{"compound": "CoAl7", "space_group": "P2/m", "system": "Ge substituting for Al (site 2 of 5), 3.57% Ge", "method": "PBEsol", "D(E) averaged from about 0.4 eV below to about 0.4 eV above EF [states/eV per atom]": 0.459}
{"compound": "infinite-layer CaCuO2", "system": "iridium on the copper site (Ir_Cu), 1 in 8", "method": "LDA", "D(E) averaged from about 0.4 eV below to about 0.4 eV above EF [states/eV per atom]": 0.285, "DOS spin polarization near EF [%]": -17.28, "net spin magnetisation per cell [Bohr magnetons]": 1.958, "highest spin magnetic moment among all atomic sites [Bohr magnetons]": 0.985}
{"compound": "Y3Rh3In2", "space_group": "P63/mcm", "method": "OFR2", "D(E) averaged from about 0.4 eV below to about 0.4 eV above EF [states/eV per atom]": 0.647}
{"compound": "rhombohedral Au6AgSn8", "space_group": "R-3, #148", "method": "HSE06", "D(E) averaged from about 0.4 eV below to about 0.4 eV above EF [states/eV per atom]": 0.345}
{"compound": "HfTiIr2Co2Zn2", "space_group": "P-4m2", "method": "PBEsol", "D(E) averaged from about 0.4 eV below to about 0.4 eV above EF [states/eV per atom]": 0.367}
{"compound": "hexagonal IrAl3", "space_group": "P6_3/mmc, #194", "system": "gallium on the iridium site (Ga_Ir), 12.5% Ga", "method": "LDA", "remark": "doubtful", "D(E) averaged from about 0.4 eV below to about 0.4 eV above EF [states/eV per atom]": 0.308}
{"compound": "monoclinic Cs2Cu2CrTe4", "space_group": "C2/m, #12", "method": "PBEsol", "D(E) averaged from about 0.4 eV below to about 0.4 eV above EF [states/eV per atom]": 0.399, "DOS spin polarization near EF [%]": 22.14, "highest spin magnetic moment among all atomic sites [Bohr magnetons]": 3.047}
{"compound": "hexagonal CaPt2", "space_group": "P6_3/mmc, #194", "method": "HISS", "D(E) averaged from about 0.4 eV below to about 0.4 eV above EF [states/eV per atom]": 0.342}
{"compound": "monoclinic W4Mo2C3", "space_group": "Cm, #8", "method": "HSE12s", "D(E) averaged from about 0.4 eV below to about 0.4 eV above EF [states/eV per atom]": 0.480}
{"compound": "monoclinic Pt2Cu3", "space_group": "Pm, #6", "system": "neutral copper vacancy (V_Cu) (site 5 of 6), 30-atom cell", "method": "HISS", "D(E) averaged from about 0.4 eV below to about 0.4 eV above EF [states/eV per atom]": 0.326}
{"compound": "tetragonal Ru2Ni3CuAl6", "space_group": "P4mm, #99", "system": "neutral ruthenium vacancy (V_Ru) (site 1 of 2), 48-atom cell", "method": "HSE06", "D(E) averaged from about 0.4 eV below to about 0.4 eV above EF [states/eV per atom]": 0.253}
{"compound": "orthorhombic Y4AlS3", "space_group": "Cmmm, #65", "method": "LDA", "D(E) averaged from about 0.4 eV below to about 0.4 eV above EF [states/eV per atom]": 0.380}
{"compound": "β-Ti3Au", "method": "r2SCAN", "D(E) averaged from about 0.4 eV below to about 0.4 eV above EF [states/eV per atom]": 0.992}
{"compound": "AgCu9", "space_group": "Cmmm", "system": "neutral C interstitial, 50-atom cell", "method": "r²SCAN+SOC", "D(E) averaged from about 0.4 eV below to about 0.4 eV above EF [states/eV per atom]": 0.282}
{"compound": "tetragonal PtAgCu2", "space_group": "P4/mmm, #123", "system": "lithium on the silver site (Li_Ag), 1 in 8", "method": "r²SCAN+rVV10", "D(E) averaged from about 0.4 eV below to about 0.4 eV above EF [states/eV per atom]": 0.371}
{"compound": "tetragonal ordered Hf0.2Zr0.8N", "space_group": "I4/mmm, #139", "system": "niobium on the zirconium site (Nb_Zr) (site 2 of 2), 25% Nb", "method": "PBEsol", "remark": "doubtful: the average over energy may be far from the value at the Fermi level itself, and can even change the other way", "D(E) averaged from about 0.4 eV below to about 0.4 eV above EF [states/eV per atom]": 0.328}
{"compound": "CoPtNi2Al4", "space_group": "I4/mmm", "method": "LDA", "D(E) averaged from about 0.4 eV below to about 0.4 eV above EF [states/eV per atom]": 0.562, "DOS spin polarization near EF [%]": -0.38, "highest spin magnetic moment among all atomic sites [Bohr magnetons]": 0.024}
{"compound": "L12 Fe3Ga", "space_group": "Pm-3m, #221", "method": "r²SCAN-L", "D(E) averaged from about 0.4 eV below to about 0.4 eV above EF [states/eV per atom]": 0.517, "DOS spin polarization near EF [%]": -39.86, "highest spin magnetic moment among all atomic sites [Bohr magnetons]": 2.438, "measured": "Fe3Ga (Fm-3m): ordered moment 1.5 μB (for Fe, 298 K, site A)"}
{"compound": "orthorhombic Mg3Zr2Ga3", "space_group": "Pmmm, #47", "system": "neutral magnesium vacancy (V_Mg) (site 2 of 3), 32-atom cell", "method": "vdW-DF-C09", "D(E) averaged from about 0.4 eV below to about 0.4 eV above EF [states/eV per atom]": 0.379}
{"compound": "tetragonal Y2AuZn3Ga4", "space_group": "P-4m2, #115", "system": "neutral gallium vacancy (V_Ga) (site 3 of 3), 30-atom cell", "method": "PBEsol", "D(E) averaged from about 0.4 eV below to about 0.4 eV above EF [states/eV per atom]": 0.374}
{"compound": "orthorhombic Au2Ag", "space_group": "Cmcm, #63", "method": "r2SCAN", "D(E) averaged from about 0.4 eV below to about 0.4 eV above EF [states/eV per atom]": 0.262}
{"compound": "tetragonal Nb3Au2", "space_group": "I4/mmm, #139", "system": "manganese on the gold site (Mn_Au), 1 in 10", "method": "HSE06", "D(E) averaged from about 0.4 eV below to about 0.4 eV above EF [states/eV per atom]": 0.488, "DOS spin polarization near EF [%]": -2.18, "net spin magnetisation per cell [Bohr magnetons]": 4.4, "highest spin magnetic moment among all atomic sites [Bohr magnetons]": 4.251}
{"compound": "rhombohedral WV3SeTe7", "space_group": "R3m, #160", "system": "neutral selenium on the tellurium site (Se_Te) (site 7 of 7), 36-atom cell", "method": "rVV10", "D(E) averaged from about 0.4 eV below to about 0.4 eV above EF [states/eV per atom]": 0.479, "DOS spin polarization near EF [%]": -10.59, "net spin magnetisation per cell [Bohr magnetons]": 8.61, "highest spin magnetic moment among all atomic sites [Bohr magnetons]": 1.009}
{"compound": "CoAg", "space_group": "P-3m1", "method": "LDA", "D(E) averaged from about 0.4 eV below to about 0.4 eV above EF [states/eV per atom]": 0.865, "DOS spin polarization near EF [%]": -53.79, "highest spin magnetic moment among all atomic sites [Bohr magnetons]": 1.635}
{"compound": "orthorhombic Ti12InSn3", "space_group": "Pmmm, #47", "system": "neutral titanium vacancy (V_Ti) (site 3 of 5), 32-atom cell", "method": "LDA", "D(E) averaged from about 0.4 eV below to about 0.4 eV above EF [states/eV per atom]": 1.514}
{"compound": "monoclinic ordered Ba0.5Sr0.25Ca0.25", "space_group": "Cm, #8", "system": "zirconium on the calcium site (Zr_Ca), 1 in 9", "method": "PBEsol", "remark": "doubtful: a missing or small moment may come from starting with too little spin, or none", "D(E) averaged from about 0.4 eV below to about 0.4 eV above EF [states/eV per atom]": 1.539}
{"compound": "tetragonal YSi3", "space_group": "I4/mmm, #139", "system": "cobalt on the silicon site (Co_Si) (site 2 of 2), 1 in 24", "method": "HSE06", "D(E) averaged from about 0.4 eV below to about 0.4 eV above EF [states/eV per atom]": 0.295}
{"compound": "trigonal WNiP", "space_group": "P31m, #157", "system": "sulfur on the phosphorus site (S_P) (3-fold site), 1 in 9", "method": "r2SCAN", "D(E) averaged from about 0.4 eV below to about 0.4 eV above EF [states/eV per atom]": 0.571}
{"compound": "tetragonal Hf2Si", "space_group": "I4/mcm, #140", "system": "palladium on the silicon site (Pd_Si), 25% Pd", "method": "HSE06", "D(E) averaged from about 0.4 eV below to about 0.4 eV above EF [states/eV per atom]": 0.509}
{"compound": "cubic CaLaCo4", "space_group": "F-43m, #216", "system": "tantalum on the calcium site (Ta_Ca), 1 in 4", "method": "LDA", "D(E) averaged from about 0.4 eV below to about 0.4 eV above EF [states/eV per atom]": 1.376, "DOS spin polarization near EF [%]": -14.27, "net spin magnetisation per cell [Bohr magnetons]": 2.761, "highest spin magnetic moment among all atomic sites [Bohr magnetons]": 0.307}
{"compound": "beta-Pt2Si", "method": "WC", "D(E) averaged from about 0.4 eV below to about 0.4 eV above EF [states/eV per atom]": 0.223}
{"compound": "rhombohedral MgPd5", "space_group": "R32, #155", "method": "r2SCAN", "D(E) averaged from about 0.4 eV below to about 0.4 eV above EF [states/eV per atom]": 1.219}